Calculated properties

We ran r2SCAN on TaTc (Pm-3m) and found that its K$_0$ is 273 GPa.
When CaTa$_{11}$N$_{12}$ (R32) is calculated with r2SCAN, the shear modulus μ is 229 GPa and the Young's modulus is 555 GPa.